Simulation summary

In3Rh2 in P-3m1, No. 164, (0001) face, 21.9 Å thick | HSEsol | electron work function 4.31 eV
Ni3Co4Ru in Pmm2, No. 25, (110) face, 6.1 Å thick | PBEsol | electron work function 5.20 eV
Mg3Rh2Zn4 in C2/m, (001) surface, 7.7 Å film | r2SCAN | electron work function 3.17 eV
CoHfSi in I4/mmm, No. 139, (100) face, 9.2 Å thick | r2SCAN+rVV10 | electron work function 4.28 eV
SnGe2 in Cmcm, No. 63, (001) face, 13.7 Å slab, dangling bonds saturated with H | LDA | electron work function 3.83 eV
BaPb3 in R-3m, (0001) surface, 22.9 Å film | PBEsol | electron work function 3.18 eV
TaTi in Cmmm, No. 65, (100) face, 9.3 Å thick | r2SCAN | electron work function 4.74 eV
Al2Pt3La in Cmcm, No. 63, (110) face, 19.0 Å thick | PBEsol | electron work function 3.85 eV
CoZrHfAs in P2_1/m, No. 11, (100) face, 9.9 Å thick | mBEEF | electron work function 4.05 eV
NbTiSb in P4/nmm, No. 129, (100) face, 8.8 Å thick | vdW-DF3-opt2 | electron work function 4.01 eV
CuCoRu, film, in (10-10) orientation,, ~9 Å thick, outermost Cu replaced by Pt | PBEsol | electron work function 5.00 eV
ordered Ta0.8Nb0.2Ir in P4/mmm, No. 123, (101) face, 11.3 Å thick | r2SCAN | electron work function 4.31 eV
CuAg2Mg, film, in (100) orientation,, approximately 10 Å in thickness, {110}-oriented in the parent tetragonal frame, gold in place of the outermost silver | vdW-DF | electron work function 3.85 eV
Ir5Sc6Mg in Immm, No. 71, (001) face, 20.6 Å thick | HSE06 | electron work function 3.72 eV
CuY2Se in Cmcm, No. 63, (100) face, 11.6 Å thick | PBEsol | electron work function 2.90 eV
AlPt6Ba2P in R-3m, No. 166, (11-20) face, 6.5 Å thick | HSE06 | electron work function 4.25 eV